layer of carbon atoms adsorbed on the silicon-terminated (021) face of ZrSi₂ (indexed with c < a < b), surface cell area 0.92 nm²
functional: RPBE//rev-vdW-DF2
remark: not checked against measurements; the surface itself rearranges
mean formation energy per adsorbate (8.7 per nm², against CH4(g) and H2(g)): 2.29 eV
mean formation energy per adsorbate (10.9 per nm², against CH4(g) and H2(g)): 2.33 eV
mean formation energy per adsorbate (12.0 per nm², against CH4(g) and H2(g)): 2.48 eV

CH₃O-covered Si-terminated (101̄1) surface of hexagonal MoSi₂, surface cell area 1.07 nm²
functional: RPBE//rev-vdW-DF2
remark: not checked against measurements; the surface itself rearranges; may be far too high, as forms that rebuild the surface were set aside
mean formation energy per adsorbate (11.2 per nm², against CH4(g), H2O(g) and H2(g)): 1.31 eV
mean formation energy per adsorbate (12.2 per nm², against CH4(g), H2O(g) and H2(g)): 1.47 eV
mean formation energy per adsorbate (14.1 per nm², against CH4(g), H2O(g) and H2(g)): 1.77 eV

adsorbed layer of H atoms on Si-terminated tetragonal WSi₂(112), surface cell area 1.24 nm²
functional: r2SCAN+rVV10//rev-vdW-DF2
remark: not checked against measurements
mean formation energy per adsorbate (0.8 per nm², against H2(g)): -0.68 eV
mean formation energy per adsorbate (2.4 per nm², against H2(g)): -0.63 eV
mean formation energy per adsorbate (4.8 per nm², against H2(g)): -0.54 eV
mean formation energy per adsorbate (7.2 per nm², against H2(g)): -0.49 eV
mean formation energy per adsorbate (9.6 per nm², against H2(g)): -0.49 eV
mean formation energy per adsorbate (12.1 per nm², against H2(g)): -0.35 eV

an adlayer of Cp on Al/Rh-terminated RhAl(110), 1.77 nm² cell
functional: optB88-vdW//rev-vdW-DF2
remark: not checked against measurements; a forced packing, past saturation
mean formation energy per adsorbate (4.5 per nm², against CH4(g) and H2(g)): 5.66 eV